Computed values

1. As2CrTi in P-3m1, no. 164: LDA electronic DOS in a window of about ±0.4 eV centered on the Fermi energy 0.694 states/eV per atom, maximum site-projected spin moment 2.363 μB
2. SiSn in Fmmm, -0.8% biaxial strain in the (010) plane: r2SCAN theoretical E_gap 0.00 eV
3. Al4ScV2 in I4/mmm, no. 139: WC average volume per atom 15.7 A^3/atom
4. Mg2Cd2SeS3 in Pmm2: HSE06 (remark: doubtful: it includes the strain energy of another functional's geometry) mixing energy relative to MgCdS2 and MgCdSe2 in the Pmmn structure 13.49 meV atom⁻¹